{"formula": "amorphous InGaZnO4", "case": "Ga atom (neighbours O at 1.91, 1.95, 2.06 and 2.06 Å; H at 1.57 Å; nearest metal Ga at 2.94 Å; 1.57 Å from the defect) at an O vacancy holding one H (charge +1; as H on metal; the missing O was bonded to 2 Ga and 1 Zn; nearest metals Ga at 1.9 Å, Zn at 2.4 Å, Ga at 2.9 Å, Ga at 3.0 Å and In at 3.5 Å)", "xc": "HSE06 on r²SCAN geometries", "remark": "such values missed their lab check; a learned potential made the glass", "gallium-71 quadrupolar coupling C_Q [MHz]": -22.1, "EFG asymmetry parameter η": 0.66}
{"formula": "amorphous Ga-Zn-O with Ga:Zn = 1:2", "case": "Ga atom (bonded to 4 O at 1.81 to 1.94 Å), defect-free quenched configuration #1", "xc": "LAK on r²SCAN geometries", "remark": "such values missed their lab check; a learned potential made the glass", "gallium-71 quadrupolar coupling C_Q [MHz]": -19.3}
{"formula": "amorphous Ga2O3 (a-Ga2O3)", "case": "Ga atom (neighbours O at 1.80, 1.86, 1.87 and 1.87 Å; nearest metal Ga at 2.99 Å; 2.43 Å from the defect) at interstitial H (charge +1; as a hydroxyl; nearest metals Ga at 2.4 Å, Ga at 2.4 Å, Ga at 2.7 Å, Ga at 2.7 Å and Ga at 2.7 Å)", "xc": "HSE06 on r²SCAN geometries", "remark": "such values missed their lab check; a learned potential made the glass", "gallium-71 quadrupolar coupling C_Q [MHz]": 13.8, "EFG asymmetry parameter η": 0.42}